Computed values

## CH3NCH surface species on an Al3Ti(110) slab with aluminum termination
optB88-vdW//rev-vdW-DF2 results
remark: the same calculation in rev-vdW-DF2 missed its lab check
formation energy (against CH4(g), NH3(g) and H2(g)): 1.95 eV

## CH2NH2 on the N/Ti-terminated (100) surface of TiN
optB88-vdW//rev-vdW-DF2 results
remark: the same calculation in rev-vdW-DF2 missed its lab check
formation energy (against CH4(g), NH3(g) and H2(g)): 0.75 eV

## Ru (space group P6_3/mmc), Ru self-interstitial (Ru(i)), Ru-Ru split interstitial on the Ru site, lowest-energy configuration found
RPBE results
remark: not checked against measurements
formation energy: 7.59 eV

## CH2CH adsorbed on Pt(111)
optB88-vdW//rev-vdW-DF2 results
remark: the same calculation in rev-vdW-DF2 missed its lab check
formation energy (against CH4(g) and H2(g)): 1.42 eV